crystal; functional; shortest bond from adsorbate O to surface Si [Å]; C-H bond length within the adsorbate [Å]; C-O bond length within the adsorbate [Å]
CH3O on the Ni/Si-terminated NiSi(010) surface (b < a < c setting); rev-vdW-DF2; 1.67; 1.10; 1.44